Ti<sub>2</sub>PBi (P6<sub>3</sub>/mmc); vdW-DF2; lowest optical phonon frequency at Γ (imaginary shown as negative): 59.83 cm^-1
Hg3Zn2Se5 (Cm); Stillinger-Weber (force field); lowest optical phonon frequency at Γ (imaginary shown as negative): 48.95 cm^-1
C<sub>14</sub>H<sub>10</sub>N<sub>2</sub> (P2<sub>1</sub>/c), at 1 GPa; rVV10; lowest optical phonon frequency at Γ (imaginary shown as negative): 61.01 cm^-1
CoAg2Sn4 (C2/m); PET-OMat-S (machine-learned potential); lowest optical phonon frequency at Γ (imaginary shown as negative): 51.20 cm^-1
NiMo<sub>3</sub>W<sub>2</sub> (Pmmm); HSE06 hybrid DFT; lowest optical phonon frequency at Γ (imaginary shown as negative): -104.9 cm^-1
Al<sub>2</sub>Cu<sub>2</sub>AgIr<sub>3</sub> (Pmmm); DFT (PBEsol); lowest optical phonon frequency at Γ (imaginary shown as negative): 67.69 cm^-1
Ir<sub>9</sub>FeV<sub>2</sub> (P4/mmm); SevenNet-0 (machine-learned potential) (remark: not the ground state); lowest optical phonon frequency at Γ (imaginary shown as negative): 57.19 cm^-1
Na2LiMnH6 (P-3m1); MACE-MPA-0 (machine-learned potential); lowest optical phonon frequency at Γ (imaginary shown as negative): 124.5 cm^-1
Li2InGaSe2Te2 (C2); DFT (PBEsol); lowest optical phonon frequency at Γ (imaginary shown as negative): 50.60 cm^-1
MgSrBa<sub>2</sub>S<sub>4</sub> (P2/m); PET-MAD-S 1.6+D3(BJ) (machine-learned potential); lowest optical phonon frequency at Γ (imaginary shown as negative): 31.42 cm^-1
Pt<sub>6</sub>CrZr (P4/mmm); SevenNet-l3i5 (machine-learned potential); lowest optical phonon frequency at Γ (imaginary shown as negative): 69.15 cm^-1
Zr2MoCoIr2Si3 (Amm2); MACE-MPA-0 (machine-learned potential); lowest optical phonon frequency at Γ (imaginary shown as negative): 103.6 cm^-1
AgHgCdSiS4 (I-4); MACE-MPA-0 (machine-learned potential) (remark: doubtful: it relaxed to a cell whose proportions differ from the given one's by over 8%); lowest optical phonon frequency at Γ (imaginary shown as negative): 27.06 cm^-1
AlWZr<sub>2</sub> (P4/mmm); PET-MAD-S 1.6 (machine-learned potential); lowest optical phonon frequency at Γ (imaginary shown as negative): 110.8 cm^-1
Ni<sub>5</sub>Cd (Cmmm); rVV10; lowest optical phonon frequency at Γ (imaginary shown as negative): 117.9 cm^-1
Sc<sub>2</sub>NAs (R-3m); DFT (PBEsol); lowest optical phonon frequency at Γ (imaginary shown as negative): 180.8 cm^-1
carbon disulfide (CS<sub>2</sub>) (P4<sub>2</sub>/mnm), +1.5% (001) biaxial strain; PET-OMAD-S+D3(BJ) (machine-learned potential) (remark: doubtful: it relaxed to a cell whose proportions differ from the given one's by over 8%); lowest optical phonon frequency at Γ (imaginary shown as negative): 36.40 cm^-1
In5GaN3Sb3 (Pmm2); SevenNet-l3i5 (machine-learned potential); lowest optical phonon frequency at Γ (imaginary shown as negative): 17.78 cm^-1
BiBaSe<sub>2</sub>F (P4/nmm); SevenNet-0 (machine-learned potential); lowest optical phonon frequency at Γ (imaginary shown as negative): -35.41 cm^-1
Ac<sub>2</sub>SiCl<sub>2</sub> (P-3m1); SevenNet-0+D3(BJ) (machine-learned potential); lowest optical phonon frequency at Γ (imaginary shown as negative): 50.60 cm^-1
MnCr2PbSe6 (R3); MACE-MPA-0 (machine-learned potential); lowest optical phonon frequency at Γ (imaginary shown as negative): 52.44 cm^-1
InAl4PSb4 (R3m); MACE-MPA-0 (machine-learned potential); lowest optical phonon frequency at Γ (imaginary shown as negative): 31.06 cm^-1
CaNa<sub>2</sub>Ge (Fm-3m); PET-OMAD-S (machine-learned potential); lowest optical phonon frequency at Γ (imaginary shown as negative): 82.10 cm^-1
CuAg<sub>3</sub>F<sub>8</sub> (R-3m); PET-MAD-S 1.6 (machine-learned potential); lowest optical phonon frequency at Γ (imaginary shown as negative): 61.92 cm^-1